monoclinic BaCO3 | DD-r²SCANH | calculated band gap 8.37 eV
AuCs2Br (Fm-3m) | GGA-PBEsol | bulk elastic modulus 15 GPa
ZnHgMg2S4 (P3m1) | GGA-PBEsol | calculated band gap 1.11 eV
KBaSF (P4/nmm) | HLE16 | mean electronic dielectric constant ε∞ 3.009 | directionally averaged long-wavelength refractive index 1.734 | ne − no -0.064
Al5P4Sb (Imm2) | SG4 | average volume per atom 21.8 Å³ per atom
Cu2NiAl (Pmm2), lattice parameters set to IrNiCu2 values | HSE06 hybrid DFT | calculated band gap 0.00 eV
RbICl (P-1) | r2SCAN meta-GGA | a-axis lattice constant 4.625 Å | b 4.648 Å | lattice parameter c 11.81 Å | density 3.311 g/cm³ | average nearest-neighbor distance ⟨dNN⟩ 3.041 Å | mean separation ⟨d⟩ between chlorine and its 6 closest neighbors 3.266 Å
ordered Mg0.5Cd0.5Sc (P4/mmm) | r2SCAN meta-GGA | density 4.213 g/cm³ | average nearest-neighbor distance ⟨dNN⟩ 3.075 Å | a-axis lattice constant 4.915 Å | lattice parameter c 3.698 Å | mean bond length between the Cd site and its 12 nearest neighbours 3.209 Å
ZnGa2SeSTe2 (P1), -3% biaxial strain in the (100) plane | DD-PBE0 | calculated band gap 2.04 eV
ZnMg3Cd2S6 (P1) | r2SCAN meta-GGA | shear sound speed (polycrystalline) 2.523 km/s | elastic-constant Debye temperature TD 297.0 K
AlPdHf4 (I422) | GGA-PBEsol | lowest ω_opt(Γ) (< 0 if imaginary) 61.78 cm⁻¹
MgCN2 (C2/m) | r2SCAN meta-GGA | Hill shear modulus 30.28 GPa | E_VRH 83.11 GPa | Poisson's ratio (Voigt–Reuss–Hill average) 0.372 | longitudinal acoustic velocity (polycrystalline average) 7.757 km/s | shear sound speed (polycrystalline) 3.500 km/s | elastic-constant Debye temperature TD 531.6 K
LiLa2AuO2Se2 (P-4m2), +1.6% biaxial strain in the (001) plane | r²SCAN+D3(BJ)-ATM | strain energy per atom 4.056 meV atom⁻¹ | avg. in-plane stress (+ = tension) 2.076 GPa
Zr5Si (Cmmm) | HSE06 hybrid DFT | calculated band gap 0.00 eV
In2Rh (Fm-3m), lattice parameters set to AuIn2 values | PET-OMAD-S (machine-learned potential) (remark: without LO-TO splitting) | ω_max(Γ) 115 cm⁻¹
Mo2TiHfSi4 (Pm) | HSE06 hybrid DFT | mean density of states in a window of roughly ±0.2 eV centred on EF 0.220 states/eV per atom
Ca3SeC3 (Cmmm), under uniaxial strain of +1.5% in the [010] direction | PBEsol+D4 | lowest ω_opt(Γ) (< 0 if imaginary) 46.54 cm⁻¹
GaAlIn2Se4 (P1), (001)-plane biaxial strain: +1.6% | HSE06 hybrid DFT | calculated band gap 0.94 eV
BaIr2Cu (R3m), -1.2% biaxial strain in the (0001) plane | DFT-LDA | mean density of states in a window of roughly ±0.2 eV centred on EF 1.040 states/eV per atom | average Fermi velocity 2.551 10⁵ m/s
HgBe3Te4 (P-43m), (110)-plane biaxial strain: -1.5% | r2SCAN meta-GGA | strain energy per atom 3.891 meV atom⁻¹ | avg. in-plane stress (+ = tension) -1.639 GPa
Zr5HfN6 (P-6m2) | PET-MAD-S 1.6 (machine-learned potential) (remark: without LO-TO splitting) | ω_max(Γ) 635 cm⁻¹
Al2TeSe4 (I4/m), -2% uniaxial strain along [110] | r2SCAN meta-GGA | calculated minimum direct energy gap 2.068 eV
SrBa2TeO6 (R-3) | r²SCANh | calculated minimum direct energy gap 5.212 eV
Al2Cu3AgNi (Cm) | r²SCAN+rVV10 (remark: doubtful: the cell and its end members may not have kept one structure) | mixing energy relative to Ag2Cu3Al2 and Ni2Cu3Al2 in the C2/m structure 19.74 meV atom⁻¹
TlWOBr4 (C2/m) | vdW-DF3-opt2 | mean density of states in a window of roughly ±0.4 eV centred on EF 0.588 states/eV per atom
Cu4NbMg (F-43m) | HSE06 hybrid DFT (remark: without LO-TO splitting) | ω_max(Γ) 321 cm⁻¹
Na2Pb2S3 (C2/m) | r2SCAN meta-GGA | lowest ω_opt(Γ) (< 0 if imaginary) 29.68 cm⁻¹ | mean electronic dielectric constant ε∞ 5.898 | directionally averaged long-wavelength refractive index 2.429
NiHfSrAs2 (I-4m2) | HSE06 hybrid DFT (remark: without LO-TO splitting) | ω_max(Γ) 244 cm⁻¹
Al2In4NSb5 (Pm) | HSE06 hybrid DFT | mean density of states in a window of roughly ±0.4 eV centred on EF 0.105 states/eV per atom
wurtzite-stannite ZnAg2SiS4 | SCAN (remark: doubtful: it includes the strain energy of another functional's geometry) | formation enthalpy -0.59 eV atom⁻¹
Ag2SrSe2 (P-3m1) | GGA-PBEsol | elastic stiffness c13 39.48 GPa | elastic stiffness c33 86.40 GPa | elastic stiffness c44 10.24 GPa | Poisson's ratio (Voigt–Reuss–Hill average) 0.363 | longitudinal acoustic velocity (polycrystalline average) 3.520 km/s | shear sound speed (polycrystalline) 1.631 km/s
GaFe2Ti3 (P4/mmm) | AM05 | calculated band gap 0.00 eV